Calculated properties

Compound  Symmetry  Method  Volume [Å3/atom]
Ti₆NbGa₅  Immm  r²SCAN  15.9
K3Cd2PtO6  C2/m  r²SCAN  14.4
Na2Tl2OBr2  I4/mmm  r2SCAN+rVV10  26.0
Y₂Rh₂Al₃  C2/m  r²SCAN  19.0
AmSe₂Br₂  C2/m  r2SCAN+rVV10  29.4
trisilver arsenide  Pm3̄m  r²SCAN  17.6
Na6Au2O  Fm-3m  r²SCAN  22.3
La₂PdZn₅  Cmcm  r²SCAN  20.4
KRhVS3  P21/m  r²SCAN  20.5
Ti₂Fe₁₂P₇  P6̄  r²SCAN  11.4
La2RhPdAu  P21/m  r²SCAN  24.6
CsGdZnTeSe₂  Cmcm  r2SCAN+rVV10  33.3
Rb₂KLiBr₄  Imma  r2SCAN+rVV10  33.7
TiCoNiPt  Pmmm  r²SCAN  12.7
Ni₂Fe₃Sn(PO₄)₆  R3  r2SCAN+U  12.1
FrLiCO₃  P2₁/c  r²SCAN  16.1
Fr₃NbF₇  Cm  r²SCAN  23.6
CsInHfF₆  P312  r²SCAN  23.5
ScZrAl2  Cmmm  r²SCAN  19.3
Ti2Pd2Cu3  C2/m  r²SCAN  13.8
RuPdAs  F4̄3m  r²SCAN  15.8
K3CaNp2O9  P3m1  r2SCAN+U  15.6
AuP₁₀  P1̄  r2SCAN+rVV10  21.3
Mn₄NiIrAl₂  P4̄m2  r²SCAN  13.3